DFT results

formula, case, functional, remark, r_min from N to the host [Å], CN of N
an extra N atom in amorphous Ru70Ta30, "mean over cells, at the highest saddle of the easiest endless path", r2SCAN meta-GGA, a learned potential made the glass, 1.97, 6